Calculated properties

When RbAgGaF6 [C2, No. 5] is calculated with DFT-PBEsol (remark: without LO-TO splitting), the top zone-centre optical mode is 523 1/cm.
When GaAlSSe2 [Cc, No. 9] ((001)-plane biaxial strain: -4.5%, cell clamped out of plane) is calculated with DFT-r2SCAN, the strain-induced change in total energy is 32.60 meV atom⁻¹ and the mean in-plane stress (negative in compression) is -5.525 GPa.
We ran PET-OMAD-S (machine-learned potential) on Ba2IrCu [R3m, No. 160] (under biaxial strain of +0.75% in the (0001) plane) (remark: without LO-TO splitting) and found that its top zone-centre optical mode is 184 1/cm.
We ran DFT-r2SCAN on Au [Fm-3m] and found that its electronic DOS in a window of about ±0.2 eV centered on the Fermi energy is 0.270 states/eV per atom, its mean Fermi velocity ⟨vF⟩ is 14.27 10⁵ m/s, its unscreened plasma energy averaged over polarisation directions is 9.152 eV and its orientationally averaged ρλ figure of merit is 8.495 10⁻¹⁶ Ω m². Experimentally, it has a plasma energy of 9 eV (approximate, Drude plasma energy).
We ran MEAM (force field) on MnCo [Cmmm, No. 65] (remark: not the ground state) and found that its average volume per atom is 11.4 Å3/atom.
When ZrTeHI [R3m] is calculated with DFT (LDA), the electron effective mass is 0.61 mₑ.
We ran DFT-PBEsol on Sc3Tl2InS6 [C2/m, No. 12] and found that its calculated minimum direct band gap is 1.095 eV.
We ran rVV10 on 3R-GaSe (strained +3% in shear between [11-20] and [1-100]) and found that its strain-induced change in total energy is 2.293 meV atom⁻¹ and its shearing stress is 0.955 GPa.